compound, symmetry, method, volume [Å³/atom]
ordered TiPtGe0.5Si0.5, "R3m, rhombohedral", r2SCAN meta-GGA, 17